RuRh2Co2 (I4/mmm), (110) surface plane, 3.7 Å film
functional: DFT (PBEsol)
work function: 5.01 eV

niobium mononitride, (10-10) thin film, about 10 Å thick, with In for the outermost Nb
functional: DFT (PBEsol)
work function: 4.21 eV

CuSnO2 (P4mm), two-dimensional (2D) nanosheet, 1 layer
functional: r2SCAN+D3(BJ)
remark: doubtful
work function: 4.94 eV

AgPt3Au2 (C2), (100) surface, 9.3 Å film
functional: DFT (PBEsol)
work function: 5.56 eV

Ni2Ag3, (100) thin film, about 8 Å thick, with Au for the outermost Ag
functional: DFT (r2SCAN)
remark: doubtful
work function: 4.82 eV

Ti2MoSi6 (C222), (001) surface plane, 6.5 Å film
functional: DFT (LDA)
work function: 4.00 eV

purple plague (AuAl2) (Fm-3m), (110) surface plane, 10.7 Å film
functional: DFT (r2SCAN)
work function: 4.69 eV

Pb3S2Se (P-3m1), (11-20) surface plane, 6.3 Å film
functional: DFT (PBEsol)
work function: 4.25 eV

FeCoNi (I4mm), (100) surface plane, 3.7 Å film
functional: DFT (PBEsol)
work function: 4.44 eV

ZrCrRu2 (P4/mmm), (110) surface plane, 4.5 Å film
functional: RPBE
work function: 3.58 eV

TiCrN2 (P4/mmm), (110) surface plane, 4.2 Å film
functional: DFT (PBE)
work function: 3.32 eV

PdPtTe2 (R3m), (11-20) surface plane, 6.0 Å film
functional: DFT (PBE)
work function: 4.83 eV